First-principles data

Compound & Symmetry & System & Theory & Remark & Result \\
\hline
Cu2O & Pn-3m & zinc–vacancy complex (Zn(Cu)–V(Cu)), charge 0 & r2SCAN & such values missed their lab check & O 1s ΔBE (initial state, defective minus perfect crystal, 4-atom average at 2.0 Å from the defect center) -0.25 eV \\
alpha-quartz SiO2 & P3221 & magnesium–copper complex (Mg(Si)–Cu(i)), charge -1 & r2SCAN & such values missed their lab check & O 1s ΔBE (initial state, defective minus perfect crystal, 2-atom average at 1.4 Å from the defect center) -2.01 eV; initial-state O 1s core-level shift ΔEB with respect to the perfect crystal for the atom at 2.7 Å from the defect centre -3.12 eV; initial-state Si 2p core-level shift ΔEB with respect to the perfect crystal for the atom at 2.7 Å from the defect centre -1.37 eV; initial-state Si 2p core-level shift ΔEB with respect to the perfect crystal for the atom at 2.8 Å from the defect centre -1.37 eV; initial-state O 1s core-level shift ΔEB with respect to the perfect crystal for the atom at 2.9 Å from the defect centre -3.13 eV; initial-state O 1s core-level shift ΔEB with respect to the perfect crystal for the atom at 3.2 Å from the defect centre -0.91 eV \\
HfSiO4 & I41/amd & B on Si's site next to F on O's site, charge 0 & r2SCAN & such values missed their lab check & initial-state O 1s core-level shift ΔEB with respect to the perfect crystal for the atom at 1.6 Å from the defect centre -0.10 eV; O 1s ΔBE (initial state, defective minus perfect crystal, 2-atom average at 1.9 Å from the defect center) -0.11 eV; O 1s ΔBE (initial state, defective minus perfect crystal, 2-atom average at 3.0 Å from the defect center) 0.01 eV; O 1s ΔBE (initial state, defective minus perfect crystal, 2-atom average at 3.2 Å from the defect center) -0.01 eV; initial-state O 1s core-level shift ΔEB with respect to the perfect crystal for the atom at 3.4 Å from the defect centre -0.02 eV; average initial-state O 1s core-level shift (CLS, binding-energy scale) from pristine bulk for 2 atoms in the shell 3.8 Å from the defect center, lower in value of the shell's 2 environments 0.01 eV \\
m-HfO2 & - & lanthanum–fluorine complex (La(Hf)–F(i)), charge -2 & r2SCAN & such values missed their lab check & initial-state O 1s core-level shift ΔEB with respect to the perfect crystal for the atom at 4.0 Å from the defect centre -0.55 eV \\
A-La2O3 & - & germanium–zirconium complex (Ge(La)–Zr(La)), charge -2 & r2SCAN & such values missed their lab check & initial-state O 1s core-level shift ΔEB with respect to the perfect crystal for the atom at 3.8 Å from the defect centre -0.49 eV; initial-state O 1s core-level shift ΔEB with respect to the perfect crystal for the atom at 4.0 Å from the defect centre -0.42 eV; O 1s binding energy shift from the defect-free crystal in the initial-state approximation, for one atom 4.1 Å from the defect centre (lower value of 2 site types at this distance) -0.46 eV; initial-state O 1s core-level shift (CLS, binding-energy scale) from pristine bulk for one atom in the shell 4.1 Å from the defect center, higher in value of the shell's 2 site classes -0.40 eV; initial-state O 1s core-level shift ΔEB with respect to the perfect crystal for the atom at 4.3 Å from the defect centre 0.54 eV; initial-state O 1s core-level shift ΔEB with respect to the perfect crystal for the atom at 4.4 Å from the defect centre 0.09 eV \\
α-Al2O3 & - & carbon–calcium complex (C(Al)–Ca(Al)), charge -2 & r2SCAN & such values missed their lab check & O 1s binding energy shift from the defect-free crystal in the initial-state approximation, for one atom 2.9 Å from the defect centre (lower value of 2 site types at this distance) -1.89 eV; initial-state O 1s core-level shift (CLS, binding-energy scale) from pristine bulk for one atom in the shell 2.9 Å from the defect center, higher in value of the shell's 2 site classes -0.36 eV; initial-state O 1s core-level shift ΔEB with respect to the perfect crystal for the atom at 3.2 Å from the defect centre -1.06 eV; initial-state O 1s core-level shift ΔEB with respect to the perfect crystal for the atom at 3.3 Å from the defect centre -1.75 eV; initial-state O 1s core-level shift ΔEB with respect to the perfect crystal for the atom at 3.7 Å from the defect centre -1.36 eV; initial-state O 1s core-level shift ΔEB with respect to the perfect crystal for the atom at 4.0 Å from the defect centre -1.27 eV \\
bixbyite In2O3 & Ia-3 & molybdenum–oxygen complex (Mo(In)–O(i)), charge +1, on the In site with 6 O at 2.13 to 2.23 Å & r2SCAN & such values missed their lab check & initial-state O 1s core-level shift ΔEB with respect to the perfect crystal for the atom at 4.0 Å from the defect centre 0.57 eV \\
tetragonal SrTiO3 & I4/mcm & Os on Ti's site, charge +4 & r2SCAN & such values missed their lab check & O 1s ΔBE (initial state, defective minus perfect crystal, 6-atom average at 1.9 Å from the defect center) 1.84 eV; initial-state O 1s core-level shift ΔEB with respect to the perfect crystal for the atom at 4.2 Å from the defect centre 0.18 eV; initial-state O 1s core-level shift ΔEB with respect to the perfect crystal for the atom at 4.3 Å from the defect centre 0.18 eV \\